Simulation summary

Crystal & Space group & Theory & Result & experimental value \\
\hline
orthorhombic BrOTi & Pmmn & r²SCAN+U+rVV10 & E_above_hull 0.0 meV/atom; density ρ 4.22 g cm⁻³ & density = 4.22 g/cm³ (293 K, pycnometry) \\
triclinic Cl$_{8}$CrInSn$_{2}$ & P$\bar{1}$ & r²SCAN+U+rVV10 & opposite-spin valence band edge below the VBM 0.01 eV; opposite-spin conduction band edge above the CBM 1.05 eV & - \\
Cu2PdF6 & C2/c & DFT-r2SCAN & valence-band hole effective mass at an angle of 5° to c 10 mₑ & - \\
orthorhombic CrNi$_{2}$S$_{4}$ & Imma & DFT-r2SCAN & mean atomic volume 15.9 Å3/atom & - \\
triclinic CsPS$_{5}$V & P$\bar{1}$ & r²SCAN+rVV10 & magnetic polarization J 0.057 T & - \\
triclinic AlF$_{6}$Pd & P$\bar{1}$ & DFT-r2SCAN & elastic constant C$_{45}$ -5.4 GPa; elastic constant C$_{46}$ 15.6 GPa; elastic constant C$_{56}$ 27.3 GPa & - \\
SrGaOsO5 & C2/c & DFT-r2SCAN & number of 2p electrons per oxygen atom in filled states 5.0; occupied O 2p band center relative to the valence band maximum -3.69 eV & - \\
triclinic CsNa$_{3}$O$_{4}$Ti & P$\bar{1}$ & DFT-r2SCAN & elastic shear modulus 22.4 GPa; Young's modulus 58.1 GPa; Poisson ratio 0.30; density ρ 3.50 g cm⁻³; incompressibility K 46.5 GPa; universal anisotropy index A^U 0.25 & - \\